[r2SCAN molecular dynamics] α-cristobalite SiO2(101) slab bearing 4.9 fluorine atoms per square nanometer, recoil ejection of Si from the surface, outward normal impulse on the silicon atom, bound to the surface via 4 oxygen neighbors and recessed 2.44 Å from the highest atom, 1.63 nm² simulation cell at 0 K (remark: not checked against measurements): outward kinetic energy left to the Si once it has escaped (estimated after a recoil of 32.23 eV) = 1.88 eV